Simulation summary

Calculations on SrV10O15 in Cmce with r2SCAN+U yield a vibrational free energy at 50 K of 69 meV/atom, a vibrational free energy at 100 K of 68 meV/atom, a vibrational free energy at 200 K of 61 meV/atom, a vibrational free energy at 298 K of 47 meV/atom, a vibrational free energy at 600 K of -31 meV/atom and a vibrational free energy at 1000 K of -190 meV/atom. With r2SCAN+rVV10, we obtain for monoclinic SnI$_{2}$O$_{6}$F$_{2}$ in P2$_{1}$ a vibrational free energy at 50 K of 64 meV/atom, a vibrational free energy at 100 K of 61 meV/atom, a vibrational free energy at 200 K of 50 meV/atom, a vibrational free energy at 298 K of 31 meV/atom, a vibrational free energy at 600 K of -65 meV/atom and a vibrational free energy at 1000 K of -247 meV/atom. With DFT-r2SCAN, we obtain for orthorhombic CaGe in Cmcm a vibrational free energy at 50 K of 28 meV/atom, a vibrational free energy at 100 K of 24 meV/atom, a vibrational free energy at 200 K of 5 meV/atom, a vibrational free energy at 298 K of -26 meV/atom, a vibrational free energy at 600 K of -163 meV/atom and a vibrational free energy at 1000 K of -404 meV/atom. With r2SCAN+rVV10, we obtain for trigonal Pd$_{3}$As$_{2}$S$_{8}$ in P$\bar{3}$m1 a vibrational free energy at 50 K of 41 meV/atom, a vibrational free energy at 100 K of 38 meV/atom, a vibrational free energy at 200 K of 21 meV/atom, a vibrational free energy at 298 K of -5 meV/atom, a vibrational free energy at 600 K of -127 meV/atom and a vibrational free energy at 1000 K of -346 meV/atom.